Fm-3m KCl(100) on F-43m GaAs(110) was studied in r2SCAN+rVV10 with HSE06 band edges, where its valence band offset of KCl with respect to GaAs equals -2.94 eV and its conduction band offset of KCl with respect to GaAs equals 2.35 eV.
the P63mc MgTe (11-20)/Fm-3m CaO (100) heterointerface was studied in r2SCAN+rVV10 with HSE06 band edges, where its valence band offset of MgTe with respect to CaO equals 2.03 eV and its conduction band offset of MgTe with respect to CaO equals -0.173 eV.
the R3m Sb2TeSe2 (0001)/C2/c SrAl4O7 (110) heterointerface, coincidence cell 2 was studied in r2SCAN+rVV10 with HSE06 band edges, where its valence band offset of Sb2TeSe2 with respect to SrAl4O7 equals 1.94 eV and its conduction band offset of Sb2TeSe2 with respect to SrAl4O7 equals -3.15 eV.
Within r2SCAN+rVV10 with HSE06 band edges, the Fd-3m ZnCr2O4 (111)/R-3m Al4C3 (0001) heterointerface is found to have a valence band offset of ZnCr2O4 with respect to Al4C3 of -1.74 eV and a conduction band offset of ZnCr2O4 with respect to Al4C3 of 0.369 eV.
Within r2SCAN+rVV10 with HSE06 band edges, P-3m1 Pr2O2Se(01-11) on Pm-3m SrTiO3(100) (remark: 4f levels left out) is found to have a valence band offset of Pr2O2Se with respect to SrTiO3 of 1.48 eV and a conduction band offset of Pr2O2Se with respect to SrTiO3 of 1.15 eV.
the C2/m Ga4GeO8 (001)/P42/mnm TiO2 (100) heterointerface was studied in r2SCAN+rVV10 with HSE06 band edges, where its valence band offset of Ga4GeO8 with respect to TiO2 equals -0.566 eV and its conduction band offset of Ga4GeO8 with respect to TiO2 equals 0.307 eV.
Within r2SCAN+rVV10 with HSE06 band edges, the R-3m RbSmO2 (0001)/P63mc ZnO (10-10) heterointerface (remark: 4f levels left out) is found to have a valence band offset of RbSmO2 with respect to ZnO of 1.80 eV and a conduction band offset of RbSmO2 with respect to ZnO of 4.16 eV.
Within r2SCAN+rVV10 with HSE06 band edges, the P2/c YTaO4 (11-1)/P21/c TaON (111) heterointerface is found to have a valence band offset of YTaO4 with respect to TaON of -1.45 eV and a conduction band offset of YTaO4 with respect to TaON of 1.10 eV.
the Fm-3m Mg2Si (111)/C2/c BiO2 (111) heterointerface was studied in r2SCAN+rVV10 with HSE06 band edges, where its valence band offset of Mg2Si with respect to BiO2 equals 2.19 eV and its conduction band offset of Mg2Si with respect to BiO2 equals 0.414 eV.
Within r2SCAN+rVV10 with HSE06 band edges, P4mm PbTiO3(100) on P63mc MgTe(11-20) is found to have a valence band offset of PbTiO3 with respect to MgTe of -1.94 eV and a conduction band offset of PbTiO3 with respect to MgTe of -2.20 eV.
Within r2SCAN+rVV10 with HSE06 band edges, R-3m Bi2GeTe4(0001) on R-3m GeSb2Te4(0001) is found to have a valence band offset of Bi2GeTe4 with respect to GeSb2Te4 of -0.463 eV and a conduction band offset of Bi2GeTe4 with respect to GeSb2Te4 of -0.347 eV.
Within r2SCAN+rVV10 with HSE06 band edges, the F-43m InAs (110)/Fm-3m MgO (100) heterointerface, coincidence cell 2 is found to have a valence band offset of InAs with respect to MgO of 1.36 eV and a conduction band offset of InAs with respect to MgO of -5.04 eV.